Simulation summary

DD-PBE0 on HSE06 geometries gives Ga on As's site next to N on As's site in zinc-blende GaAs (space group F-43m) (charge -1, spin 1/2, about C1 symmetry, nucleus: As with 4 Ga at 2.44 to 2.59 Å, 3.81 Å from the atom with the most spin) (remark: the isotropic part lacks core polarization) an isotropic part of the ⁷⁵As hyperfine interaction of 56.6 MHz and an axial component T of the As-75 hyperfine tensor (A∥ = a_iso + 2T) of 15.1 MHz.